First-principles data

PW91 gives a neutral Li vacancy in ferroelectric LiNbO3 in R3c (40-atom cell) a total magnetic moment per cell of 0.999 μ_B and a largest local spin magnetic moment μ_spin of 0.108 μ_B.